Computed values

r²SCAN+rVV10 gives orthorhombic InGeSiP (No. 31) a frequency of the lowest-lying optic mode at the zone centre of 54 cm⁻¹, a maximum zone-center phonon frequency with LO-TO splitting of 476 cm⁻¹ and an inverse effective dielectric constant (1/ε_∞ − 1/ε_0) of 0.0098.

r²SCAN, with independent particles gives tetragonal HfNb2Bi (No. 131) an extinction coefficient k of the film at 193 nm of 2.35, a n_film(193 nm) of 1.90 and a thickness for OD 3 at 193 nm of 45 nm.

r2SCAN meta-GGA gives AlRhO3 (R3c) a density of 6.18 g/cc, an energy relative to the most stable decomposition products of 45 meV atom⁻¹ and a cohesive energy E_c of 5.59 eV/atom.

r2SCAN meta-GGA gives Zr6TaSbO17 (Ima2) a bulk modulus of 220 GPa.

r2SCAN meta-GGA gives the rhombohedral Ca2Cu9Zn8 (0001) surface (No. 166) a γ_surf of 1.26 J/m².

r²SCAN+rVV10 predicts that triclinic NbMoTcS6 (No. 1) (temperature: 300) has a r2SCAN-BTE orientationally averaged lattice thermal conductivity at room temperature in the isotopically pure limit of 55.94 W/m·K, a four-phonon (4ph) share of scattering among the phonons responsible for heat transport at room temperature from the Peierls–Boltzmann equation in r2SCAN of 2.0 % and a phonon mean free path at which the normalized cumulative κ_L reaches 0.5 (BTE with r2SCAN, T = 300 K) of 143.1 nm.

r2SCAN meta-GGA gives Sn5SbAs4 (R-3m) a heat of formation of -0.02 eV/atom.

r2SCAN meta-GGA gives the trigonal Cu9Zn7Ga2 (11-22) surface (No. 162) a vacuum work function of 4.74 eV.

r2SCAN meta-GGA predicts that the cubic perovskite SrTaO3 (100) surface (No. 221) has a vacuum work function of 2.47 eV.

r2SCAN meta-GGA predicts that rhombohedral Fe4CoGe2 (No. 166) has a site magnetic moment (max.) of 2.74 Bohr magnetons, a μ_0M of 1.53 T, an absolute value of the spin polarization at E_F of 32 % and a magnetic energy difference ΔE = E_other − E_FM (lowest-energy other order) of 23 meV per magnetic atom.

HSE06 hybrid DFT gives rhombohedral Y2Si7O2 (No. 166) a calculated minimum vertical gap between the valence and conduction bands of 2.03 eV.

HSE06 hybrid DFT gives orthorhombic Sc2SeS2 (No. 71) a volume per atom of 22.8 Å³/atom.

Boltzmann equation in r²SCAN+U gives triclinic RbTlCr2V6O16 (No. 1) (temperature: 300) (remark: without scattering by spins) a κ_l,avg (300 K, phonon BTE, r2SCAN+U) of 2.98 W/m·K, a lattice thermal conductivity κ_l along the lowest-conductivity direction, calculated with r²SCAN+U at room temperature of 1.53 W/m·K and a ratio of the largest to the smallest principal lattice thermal conductivity at room temperature in r2SCAN with a Hubbard U correction of 3.8.

DFT-LDA predicts that GaAl4B6 (R-3m) has a density of 3.77 g/cc, an energy relative to the most stable decomposition products of 25 meV atom⁻¹ and a Fermi-level density of states of 0.19 per eV per atom.

r²SCANh gives MgWMo2N6 (R3m) a calculated VBM–CBM gap of 1.57 eV.

r2SCAN meta-GGA gives tetragonal CdIn2SiTe4 (No. 121) a volume per atom of 31.9 Å³/atom.